Calculations on CaYLuO₄ (calcium yttrium lutetium oxide) (Cmc2₁) with HSE06 (remark: doubtful: it includes the strain energy of another functional's geometry) yield a ΔH_mix relative to CaLu₂O₄ (Cmcm) and CaY₂O₄ (Cmcm) of 0.236 meV per atom.
With PBEsol, we obtain for intermetallic TiIr₂In (I4/mmm) a ΔE_f of -0.56 eV atom⁻¹.
Calculations on AlBiSe (P21/m) with rVV10 yield a volume of 30.6 Å^3/atom.
With PBEsol, we obtain for Hf substituting for Nb (14-fold site) in intermetallic Ta₂Nb₂W₇Mo (P3m1) (sublattice concentration 1/6) a density of states within about 0.4 eV of the Fermi energy of 0.516 states/eV per atom.
With BEEF-vdW, we obtain for RhAsTe (P213) a volume of 20.6 Å^3/atom.
Calculations on the (010) surface of Ti3Pt2PdZn2Al (Amm2) (12.8 Å film) with r2SCAN yield a work function of 4.49 eV.
Calculations on intermetallic CaNi₃PdGa₆ (Amm2) with PBEsol yield a volume of 15.0 Å^3/atom.
With HSE06, we obtain for the (0001) surface of Zn6InGa8 (R-3) (9.4 Å film) (remark: doubtful: it includes the strain energy of another functional's geometry) a surface energy σ of 0.52 J/m².